V_O near the a-ZrO2/a-Al2O3 interface, 5.7 Å into the amorphous ZrO2 from interface 1, at a site bonded to 3 Zr / HSE06 hybrid DFT (remark: one site in one model; a lower structure may be missing; this method missed its lab check) / effective correlation energy U (charge +1) 0.24 eV
Si-terminated fluorite CoSi2(111) / C11b MoSi2(110) junction, listed from the bottom up, matched at 4:3 surface cells, strained by up to 2.2%, close-packed rows parallel / LAK + Landauer transport (remark: the same calculation in r2SCAN missed its lab check on sharp joins of pure metals; an idealized interface; sensitive to the cell, as the crystal has few channels; a lower structure may exist) / specific resistance 10.4 fΩ m² / mean electron reflection probability (incident from the lower CoSi2) 92.1 % / mean electron reflection probability (incident from the upper MoSi2) 39.5 % / Landauer conductance per area 0.06324 ×10¹⁵ S/m²